Simulation summary

tetragonal BiZrSc (space group P4/nmm, no. 129) by rVV10 => enthalpy of formation -0.44 eV/atom
orthorhombic LuLaSe3 (space group Pnma, no. 62) by PBEsol+D3 (remark: doubtful: it includes the strain energy of another functional's geometry) => enthalpy of formation -1.96 eV/atom
TaNb2Al9 (space group Fmmm) by WC => DOS within ~0.4 eV of E_F 0.172 states/eV per atom
tetragonal CaSrBa2Te4 (space group I4/mmm, no. 139) by DFT (PBEsol) => hole effective mass (harmonic mean over directions) 0.338 mₑ, VRH shear modulus G 19.68 GPa, VRH Young's modulus 49.61 GPa, highest Γ-point phonon frequency of the simulation cell 133.8 cm^-1, ΔH_mix relative to BaSrTe2 (P4/mmm) and BaCaTe2 (P4/mmm) -0.519 meV/atom, isotropic Poisson ratio (VRH) 0.261
orthorhombic Zn3CdSeTe3 (space group Amm2, no. 38), -0.5% (010) biaxial strain by M08-HX => calculated electronic band gap 4.29 eV
tetragonal Co2LuGe2 (space group I4/mmm, no. 139), [001] axis strained uniaxially by -3% by HISS => DOS within ~0.2 eV of E_F 0.185 states/eV per atom, energy relative to the unstrained structure 10.07 meV/atom, uniaxial stress σ (positive in tension) -7.377 GPa
cubic AgPdTi2 (space group Fm-3m, no. 225) by DFT (PBEsol) => magnetic moment per atom 0.20 Bohr magnetons per atom
Sr3Ga2O6 (space group I4/mmm) by DFT (PBEsol) => static refractive index n(0) averaged over directions 2.052, linear birefringence (e-ray index minus o-ray index) -0.100
tetragonal InZn2AgO4 (space group I-42m, no. 121) by hybrid DFT (HSE06) => calculated minimum direct band gap 1.203 eV
Al3As2Sb (space group P3m1), -1% biaxial strain in the (0001) plane by DFT (r2SCAN) => lowest optical phonon frequency at Γ (imaginary shown as negative) 56.68 cm^-1, average lattice thermal conductivity at 300 K 47.68 W/m-K, κ_L (⊥ c, 300 K) 54.04 W/m-K, c-axis κ_lat at 300 K 34.95 W/m-K, isotropic average of the lattice thermal conductivity tensor at 300 K in the absence of isotopic disorder 48.48 W/m-K
TiTa7 (space group P4/mmm) by PBEsol+DMFT => max. long-lived d moment (PM state) 0.289 Bohr magnetons, highest instantaneous on-site magnetic moment of the d electrons 1.631 Bohr magnetons, quasiparticle mass renormalization 1.054
InGa3As4 (space group Pmm2), +1% biaxial strain in the (010) plane by hybrid DFT (HSE06) => lattice parameter a 4.128 Å, cell parameter along the b axis 8.152 Å, lattice parameter c 5.847 Å, crystallographic density D_x 5.263 g/cm^3, average distance from each atom to its closest neighbor 2.489 Å, shortest bond length from As to its first coordination sphere 2.461 Å
chalcopyrite-type SnZnSb2, under uniaxial strain of -3% in the [110] direction, other dimensions fixed by HISS => calculated electronic band gap 0.79 eV [experiment: unstrained SnZnSb2 (chalcopyrite, I-42d): band gap = 0.4 eV (298 K)]
tetragonal Rh4ZrMg2Ge (space group P4/mmm, no. 123) by SevenNet-0 (machine-learned potential) => enthalpy of formation -0.71 eV/atom
CrB-type TaB by DFT (r2SCAN) => lowest optical phonon frequency at Γ (imaginary shown as negative) 170.0 cm^-1
trigonal WReSe3Te (space group P3m1, no. 156) by r²SCAN+D3(BJ) => crystallographic density D_x 9.539 g/cm^3, average distance from each atom to its closest neighbor 2.551 Å, lattice parameter a 3.317 Å, lattice parameter c 13.42 Å, average Re-site bond length (6 nearest neighbors) 2.613 Å